Calculated properties

[r2SCAN meta-GGA] orthorhombic Co1 Ir3 (Imm2), (100) face, slab thickness = 4.0 Å: calculated electronic band gap = 0.00 eV
[PET-OMat-S (machine-learned potential)] CuAgCdSnSe4 (C2): ΔE_mix vs. I-42m Cu2CdSnSe4 and I-42m Ag2CdSnSe4 = -0.891 meV atom⁻¹